Computed values

compound; case; functional; remark; result
2H-WS2 (P63/mmc) with Se on 1% of the S sites (3.7×10²⁰ cm⁻³); bulk layered crystal, periodic array of neutral dopants, at the undoped r2SCAN+rVV10 lattice, no spin-orbit coupling; TASK on r2SCAN+rVV10 geometries; not checked against measurements; "energy of the conduction valley at 0.25 of the way from K to H relative to the band edge in the undoped host 0.022 eV; doping-induced change in the energy of the electron valley at 0.25 along the K→H line above the conduction band edge 0.010 eV"
2H-WSe2 (P63/mmc) with Si on 2.08% of the Se sites (6.7×10²⁰ cm⁻³); bulk layered crystal, periodic array of neutral dopants, at the undoped r2SCAN+rVV10 lattice, no spin-orbit coupling; LAK on r2SCAN+rVV10 geometries; not checked against measurements; "energy of the conduction valley at 0.25 of the way from K to H relative to the band edge in the undoped host 0.262 eV; doping-induced change in the energy of the electron valley at 0.25 along the K→H line above the conduction band edge -0.024 eV; E_v − E_v,K (undoped host) 0.222 eV; doping-induced change in the depth of the K valence valley below the VBM -0.131 eV"
2H-WSe2 (P63/mmc) substitutionally doped with rhenium to 3.2×10²⁰ cm⁻³ (2% of the tungsten sites); bulk layered crystal, periodic array of neutral dopants, at the undoped r2SCAN+rVV10 lattice, site symmetry mm2, no spin-orbit coupling; LAK on r2SCAN+rVV10 geometries; "not checked against measurements; another form is close in energy, and other methods may prefer it"; "energy of the conduction valley at 0.25 of the way from K to H relative to the band edge in the undoped host 0.260 eV; doping-induced change in the energy of the electron valley at 0.25 along the K→H line above the conduction band edge -0.021 eV; E_v − E_v,K (undoped host) 0.223 eV; doping-induced change in the depth of the K valence valley below the VBM -0.008 eV"
2H-MoSe2 (P63/mmc) with Cl on 1% of the Se sites (3.2×10²⁰ cm⁻³); bulk layered crystal, periodic array of neutral dopants, at the undoped r2SCAN+rVV10 lattice, site symmetry 3m, no spin-orbit coupling; TASK on r2SCAN+rVV10 geometries; "not checked against measurements; another form is close in energy, and other methods may prefer it; its carriers are neither clearly free nor bound"; "energy of the conduction valley at 0.25 of the way from K to H relative to the band edge in the undoped host 0.032 eV; E_v − E_v,K (undoped host) 0.330 eV; doping-induced change in the depth of the K valence valley below the VBM -0.004 eV"
2H-MoSe2 (P63/mmc) with Si on 2.08% of the Se sites (6.7×10²⁰ cm⁻³); bulk layered crystal, periodic array of neutral dopants, at the undoped r2SCAN+rVV10 lattice, no spin-orbit coupling; TASK on r2SCAN+rVV10 geometries; not checked against measurements; "energy of the conduction valley at 0.25 of the way from K to H relative to the band edge in the undoped host 0.032 eV; doping-induced change in the energy of the electron valley at 0.25 along the K→H line above the conduction band edge -0.012 eV; E_v − E_v,K (undoped host) 0.330 eV; doping-induced change in the depth of the K valence valley below the VBM -0.113 eV"